| Crystal | Space group | Case | Theory | Remark | Result |
|---|---|---|---|---|---|
| Cr_Mo–V_Te complex in free-standing monolayer 2H-MoTe2 | - | - | rev-vdW-DF2 | a lower bound, as the guest's own compounds aren't counted; not checked against measurements | formation energy of the neutral defect, Mo-rich, relative to body-centred cubic Cr 2.72 eV; formation energy of the neutral defect, Te-rich, relative to body-centred cubic Cr 2.46 eV |
| ionization of C4H5O6⁻ to its conjugate base C4H4O6²⁻ and H⁺ in aqueous solution | - | ligand, in any protonation state: L-tartrate | LC-ωPBE-D3(BJ)/SMD//B3LYP-D4 with no outer waters and a literature proton hydration energy | the same calculation in ωB97M-V/SMD missed its lab check; the method's mean absolute error on like measurements is 3.8 log units | ionisation constant pKa at 25 °C 6.4 |
| SiO2 | P3121 | α-quartz structure, in compression along [0001], other stresses relaxed | DFT-PBEsol | - | true compressive stress at 0.8% compression 0.75 GPa; true compressive stress at 2% compression 1.90 GPa; true compressive stress at 4% compression 3.85 GPa; true compressive stress at 6% compression 5.90 GPa; true compressive stress at 8% compression 7.95 GPa; true compressive stress at 10% compression 9.87 GPa |
| Al2O3 | - | recoiling O atom, corundum structure, bonded to 4 Al, 190-atom cell at 0 K, kicked along [-0.23 1 -0.77 0.51], 55° from pointing at a bonded neighbour, on a line that passes 0.7 Å from the O atom 2.6 Å ahead, one trajectory after a recoil of 39.1 eV | r²SCAN molecular dynamics | - | PKA displacement at t = 2.59 fs 0.56 Å; PKA displacement at t = 3.63 fs 0.78 Å; PKA displacement at t = 5.78 fs 1.20 Å; PKA displacement at t = 8.7 fs 1.71 Å; PKA displacement at t = 12.72 fs 2.32 Å; PKA displacement at t = 18.25 fs 3.02 Å |
| amorphous InGaZnO4 | - | In atom (bonded to 5 O at 2.06 to 2.21 Å), defect-free, quenched sample 4 | LAK on r²SCAN geometries | such values missed their lab check, which had only other elements; a learned potential made the glass | ¹¹⁵In nuclear quadrupole coupling constant (C_Q) -124 MHz |
| splitting of chemisorbed CH3CH2CH2C into adsorbed CH3CH2CHC and a hydrogen adatom on Si-terminated CoSi2(111) | - | - | RPBE//rev-vdW-DF2 | - | activation barrier relative to the adsorbed reactant 0.82 eV |
| a-In-Ga-Sn-O with an In:Ga:Sn atomic ratio of 1:1:1 | - | - | DFT (r2SCAN) | a learned potential made the glass; not checked against measurements | average bonded In-O interatomic distance 2.193 Å; average bonded Ga-O interatomic distance 1.903 Å; average bonded Sn-O interatomic distance 2.075 Å; mean coordination number (CN) of In 5.67; mean coordination number (CN) of Ga 4.45; mean coordination number (CN) of Sn 5.73 |
| reaction iPr-amd* → CH3CH(CH2)NC(CH3)NCH(CH3)CH3* + H* on Co/Si-terminated CoSi(100) | - | iPr-amd: N,N'-diisopropylacetamidinate | harmonic transition-state theory on optB88-vdW//rev-vdW-DF2 | the same calculation in rev-vdW-DF2 missed its lab check on barriers | base-10 logarithm of the forward reaction rate constant in s⁻¹ at 200 °C 6.3; base-10 logarithm of the forward reaction rate constant in s⁻¹ at 300 °C 7.3; base-10 logarithm of the forward reaction rate constant in s⁻¹ at 400 °C 8.0; log10 k_b (s⁻¹ per site, unit coverages) at 300 °C 7.7 |
| Ni(111) with adsorbed SiHCl3 | - | - | rev-vdW-DF2 | this method missed its lab check; some starts fell apart, so it may be short-lived | adsorption energy E_ads (negative = bound) -0.43 eV; E_form (ref. HCl(g), SiH4(g), H2(g)) -2.85 eV |
| a Si dangling bond (backed by two O and one Si) near the interface of SiO2 on Si(110) | - | 1.4 Å into the amorphous SiO2 from interface 1, total charge 0, reaction: Si• + NH3 → Si-NH2 + H | hybrid DFT (HSE06) | one path at one site in one model; the released atom ends up bonded, not free; an end point may not be fully relaxed; the path dips below its end; not checked against measurements | ΔE = E_final − E_initial -0.47 eV |
| Rh(CH2CHCH2)3 + BH3 → RhH(CH2CHCH2)2 + BH2CH2CHCH2 (gas-phase ligand exchange) | - | - | transition-state theory with Eckart tunneling on ωB97M-V//ωB97X-D3(BJ) | not checked against measurements; a lower saddle may exist; overstated, as the saddle lies below the reactants | decadic logarithm of the reaction rate constant in cm³ per molecule per second at 100 °C in the high-pressure limit -16.2; decadic logarithm of the reaction rate constant in cm³ per molecule per second at 200 °C in the high-pressure limit -15.8; decadic logarithm of the reaction rate constant in cm³ per molecule per second at 300 °C in the high-pressure limit -15.5; decadic logarithm of the reaction rate constant in cm³ per molecule per second at 400 °C in the high-pressure limit -15.2 |
| elementary step RuCl2* → RuCl* + Cl* on the Ru/Si-terminated (110) surface of RuSi in the CsCl structure type | - | - | rev-vdW-DF2 | this method missed its lab check | activation barrier relative to the adsorbed reactant 0.93 eV |